Calculated properties

compound, system, functional, remark, result
the reaction SiI2OC(CH3)(CHC(CH3)(O))* → acac* + SiI2* on Si-terminated IrSi(011) (axes b < a < c), acac: acetylacetonate, optB88-vdW//rev-vdW-DF2, the same calculation in rev-vdW-DF2 missed its lab check, activation barrier from the adsorbed reactant 1.16 eV
OH-terminated amorphous Al2O3 (7.2 OH nm⁻²), "reaction [C4H7O2]* + Mo(CO)6 → [C4H7O2]Mo(CO)5* + CO at a full inhibitor layer of butanoic acid (bound by nPrCOOH + OH* → C4H7O2* + H2O; 4.5 per nm²), 1.11 nm² cell", r²SCAN+rVV10, one patch of a glass that a learned potential made; the slab has a lower form, reacting Mo-O distance at the transition state 2.76 Å; reacting Mo-C distance at the transition state 2.98 Å
clean 2×1-reconstructed Si(001) surface, "band of the antisymmetric stretch of H bonded to Ge and Si (one mode per cell) at the reacting site after the step Ge2H6(g) → Ge2H5* + H* (at neighbouring atoms of two dimers in one row (bare Si and bare Si)), 2.4 nm² cell", r²SCAN+rVV10, "not checked against measurements; this method's intensities are noisy on Si and Ge, and weak ones by twofold or more; the product may have lower forms", "infrared intensity (per cell, field normal to the surface) 210 km/mol"
gaseous SiH3(OiPr)⁺, "doublet, cation of: isopropoxysilane", ωB97X-D3(BJ), -, Hirshfeld charge on the Si atom 0.51 e; least positive Hirshfeld charge on one lone H on the central Si -0.03 e; most positive Hirshfeld charge on one lone H on the central Si -0.02 e; Hirshfeld charge on the isopropoxo ligand 0.57 e; Hirshfeld spin population on the Si atom 0.03; lowest Hirshfeld spin population on one lone H on the central Si 0.00